Calculated properties

| formula | symmetry | case | functional | result |
|---|---|---|---|---|
| CdZnSe2 | #115 | neutral missing Zn atom (V_Zn), +3% biaxial (001) strain, 32-atom supercell, elemental reference states | GGA-PBEsol | formation energy 3.25 eV |
| AgLiTaNbO6 | #146 | - | GGA-PBE | lattice constant a 5.431 Å; lattice constant c 14.06 Å; density 6.724 g/cm³; mean distance to the nearest neighbour 1.980 Å; mean distance from Ag to its 3 nearest neighbours 2.349 Å |
| AlCu | - | (100)-oriented film, approx. thickness 11 Å, Sn instead of the outermost Al | GGA-PBEsol | computed band gap 0.00 eV |
| Fe3Ge | #221 | (111) surface plane, 4.2 Å thick film | GGA-PBE | density of states within about 0.2 eV of the Fermi level 1.065 states/eV per atom; spin polarisation near the Fermi level -51.78 %; largest spin moment on one atom 2.325 μB |